Computed values

r2SCAN+rVV10 predicts that the reaction O-SiHMe2* + O3 → O-SiHMe(OOOMe)* (oxidant's insertion; following O-H* + SiH2Me2 → O-SiHMe2* + H2; the grafted Si is bonded to one O of the surface) on α-cristobalite SiO2(101) with 4.9 single silanols per nm² (1.63 nm² cell) (remark: not checked against measurements; a lower path may exist; a spin crossing wasn't calculated; one determinant describes ozone poorly; other bonds change too) has an energy barrier measured from the adsorbed state of 0.83 eV, an E_TS − E(separated reactants) of 0.46 eV, an energy barrier of the reverse step of 3.56 eV and an overall energy barrier (largest rise from any state to a later one) of 0.83 eV.